Simulation summary

compound	space group	method	remark	ΔHf [eV atom⁻¹]
LaYGa2	Amm2	PBEsol	-	-0.63
In4BN2Sb3	R3m	LDA	-	0.06
Cu4SnSb	P4/mmm	PET-OMat-S (machine-learned potential)	-	0.11
FrScO2	P6_3/mmc, hexagonal	HSE06	-	-2.50
NiGa2S4	I-4, tetragonal	r2SCAN+rVV10	doubtful: it includes the strain energy of another functional's geometry	-0.72
Hg3S2Te	P6_3mc, hexagonal	r2SCAN	-	-0.18
YPdAl2	Cmcm	LDA	doubtful: it includes the strain energy of another functional's geometry	-0.82
YHfTaO6	P4_2nm, tetragonal	TM	doubtful: it includes the strain energy of another functional's geometry	-3.36
CoIn2	I4/mcm, tetragonal	PBEsol	-	-0.01
YZr2Al6	P6/mmm, hexagonal	r2SCAN+SOC	-	-0.51
Ba2Bi2O2Se3	C2/m, monoclinic	optB86b-vdW	doubtful: it includes the strain energy of another functional's geometry	-1.65
ordered Mg0.75Hg0.25O	P4/nmm, tetragonal	SevenNet-0 (machine-learned potential)	-	-1.96
PbSn5S6	C2/m	TPSS	doubtful: it includes the strain energy of another functional's geometry	-0.48
InScGe2O7	C2, monoclinic	LDA	doubtful: it includes the strain energy of another functional's geometry	-2.38
SrAgBr6	P-1, triclinic	rev-vdW-DF2	doubtful: it includes the strain energy of another functional's geometry	-1.11
MgScNS	P4/mmm, tetragonal	PET-OMat-S+D3(BJ) (machine-learned potential)	-	-1.49
ordered Cs0.5K0.5MgSb0.5As0.5	Imm2, orthorhombic	PBEsol	-	-0.63
Al3B2N5	R3m	vdW-DF2	doubtful: it includes the strain energy of another functional's geometry	-1.31
Pt3Au	P-6m2	r2SCAN	-	0.05
V2Ag3Zn	P4/mmm	optB88-vdW	not the ground state; doubtful: it includes the strain energy of another functional's geometry	0.32
BaGeF	R-3m	r2SCAN+rVV10	doubtful: it includes the strain energy of another functional's geometry	-2.40
Ag5Sn	C2, monoclinic	r2SCAN+SOC	doubtful: it includes the strain energy of another functional's geometry	0.02
ZrTiSi	Fmmm	HSE06	-	-0.76
Cs5HBr2F2	C2/m, monoclinic	r2SCAN+D3(BJ)-ATM+SOC	doubtful: it includes the strain energy of another functional's geometry	-2.04